First-principles data

- amorphous SiO2 with 4.1 OH per nm², reaction O-H* + Hf(MeCp)2Me(OMe) → O-Hf(MeCp)2(OMe)* + CH4 (Hf(MeCp)2Me(OMe) = methoxo(methyl)bis(methylcyclopentadienyl)hafnium) at a full inhibitor layer of acetic acid (bound by AcOH + OH* → C2H3O2* + H2O; 3.4 per nm²), less one molecule per cell,, 1.45 nm² cell, gas at 10 Pa: transition-state theory on rev-vdW-DF2//r2SCAN+rVV10 (remark: not checked against measurements; one patch of a glass that a learned potential made; the slab has a lower form; with estimated vibrations) log10 of the site-normalized net reaction rate in s⁻¹ at 150 °C, with competing channels neglected -2.7, log10 of the site-normalized net reaction rate in s⁻¹ at 250 °C, with competing channels neglected -2.6, log10 of the site-normalized net reaction rate in s⁻¹ at 350 °C, with competing channels neglected -2.5